formula & system & functional & remark & adsorption energy for molecular (undissociated) adsorption, negative if favorable [eV] \\
\hline
pristine Ru(0001) & bis(ethylcyclopentadienyl)ruthenium adsorbed on a full inhibitor layer of hexanethiol (bound by HexSH → C6H13S* + ½ H2; 5.7 per nm²), less one molecule per cell,, lateral cell area: 1.57 nm² & rev-vdW-DF2//r²SCAN+rVV10 & not checked against measurements & -0.57 \\
chlorinated monoclinic HfO2(-111) slab with a terminal Cl density of 2.3 nm⁻² and a bridging Cl density of 6.9 nm⁻² & tetrakis(ethylmethylamido)hafnium adsorbed, lateral cell area: 1.31 nm² & rev-vdW-DF2//r²SCAN+rVV10 & not checked against measurements; includes the strain of a crowded layer & -0.72 \\
amorphous Al2O3 with 7.2 F per nm² & tricarbonyl(2,3-dimethylbutadiene)ruthenium adsorbed, 1.11 nm² cell & HSE06-D3(BJ)//r²SCAN+rVV10 & not checked against measurements; one patch of a glass that a learned potential made; the slab has a lower form & -1.25 \\
bare Cu(111) & tris(acetylacetonato)ruthenium adsorbed, 1.48 nm² cell & optB88-vdW//r²SCAN+rVV10 & not checked against measurements; a lower, reacted state exists & -0.76 \\
bare TiN(100) & Si2Cl6 adsorbed on a full inhibitor layer of aniline (bound by aniline → C6H6N* + ½ H2; 4.5 per nm²), 1.78 nm² cell & r²SCAN+rVV10 & not checked against measurements; its electronic state is in doubt & -0.40 \\
amorphous WO3 with an OH density of 4.1 nm⁻², as a model of native W oxide & HfCl4 adsorbed on a full inhibitor layer of 3-hexyne (bound by hexyne + H* → C6H11*; 2.7 per nm²), lateral cell area: 1.46 nm² & HSE06-D3(BJ)//r²SCAN+rVV10 & not checked against measurements; one patch of a glass that a learned potential made & -0.57 \\
pristine W(110) & Mo(C6H6)2 adsorbed on a full inhibitor layer of butanethiol (bound by BuSH → C4H9S* + ½ H2; 6.1 per nm²), lateral cell area: 1.48 nm² & rev-vdW-DF2//r²SCAN+rVV10 & not checked against measurements; a structure isn't fully relaxed & -0.50 \\
non-crystalline SiO2 with 4.1 surface OH groups per square nanometer & trimethylgallium adsorbed on a full inhibitor layer of (dimethylamino)trimethylsilane (bound by SiMe3(NMe2) + H* → SiC3H9* + C2H7N; 2.8 per nm²), lateral cell area: 1.45 nm² & optB88-vdW//r²SCAN+rVV10 & not checked against measurements; one patch of a glass that a learned potential made; the slab has a lower form & -0.69 \\
amorphous MoO3 with 4.1 × 10¹⁴ OH/cm² (model of Mo native oxide) & H2 adsorbed on a full inhibitor layer of bis(dimethylamino)dimethylsilane (bound by SiMe2(NMe2)2 + H* → SiC4H12N* + C2H7N; 2.0 per nm²), lateral cell area: 1.46 nm² & rev-vdW-DF2//r²SCAN+rVV10 & r2SCAN+rVV10 missed its lab check on layers' densities and losses; one patch of a glass that a learned potential made & -0.13 \\
amorphous Si3N4 with 4.3 F and 4.3 NH per nm² & bis(ethylbenzene)molybdenum adsorbed, 1.16 nm² cell & rev-vdW-DF2//r²SCAN+rVV10 & not checked against measurements; a structure isn't fully relaxed; crowded by its periodic images; one patch of a glass that a learned potential made; the slab has a lower form & -0.82 \\